Computed values

formula  system  functional  remark  band center of the majority-spin Ce d impurity band in the conduction band relative to E_VBM [eV]  low-energy edge of the majority-spin cerium d level in the conduction band, referenced to the valence band top [eV]  top of the Ce d level for majority spin inside the conduction band, VBM-referenced [eV]  percent occupancy of the majority-spin Ce d resonant level in the conduction band [%]  Ce character of the majority spin Ce d-derived conduction-band level [%]
MgZnO2 (Pmc21) with Ce on 6.25% of the Mg sites (1.3×10²¹ cm⁻³)  ordered alloy, periodic array of neutral dopants, at the undoped r2SCAN lattice, no spin-orbit coupling  TASK on r²SCAN geometries  not checked against measurements  7.02  6.93  7.21  0.0  55